DFT results

ordered SnGe0.5Si1.5C in Pmm2 / MACE-MPA-0 (machine-learned potential) (remark: doubtful: it relaxed to a cell whose proportions differ from the given one's by over 8%) / mixing enthalpy with respect to Pmm2 Ge3Si3C2 and Pmm2 Sn3Si3C2 17.31 meV/atom
Pd2AgZn in Fm-3m, Co substituting for Pd, 1 in 16 / r²SCAN (remark: doubtful: the run may have ended in a false, metastable or unconverged electronic or spin state) / energy of substitution 1.92 eV
antimony trisulfide (Sb2S3) in P-1, sheet, 1 layer / r2SCAN+D3(BJ) / energy of cleavage 0.30 J/m^2
ordered Sc0.4In0.2Al0.4N in Imm2 / r²SCAN / lattice parameter a 3.062 Å / cell length b 4.432 Å / cell parameter along the c axis 15.39 Å
Ga2IrSc in Cmcm / PET-MAD-S 1.6 (machine-learned potential) / average volume per atom 16.7 Å3/atom
ordered In0.4Al0.6P0.4As0.6 in C2 / r²SCAN / mh* (harmonic average over directions) 0.267 m0
Ca3PtAl3Sn2, (10-10) film, about 12 Å thick (on the ordered crystal's own axes), with Mg for the outermost Ca / HSE06 (remark: doubtful) / electron work function 4.29 eV
ordered Sn0.0625Ge0.375Si0.5625 in Pm, neutral interstitial lithium, 32-atom cell, from the pure elements / r²SCAN / formation energy 0.22 eV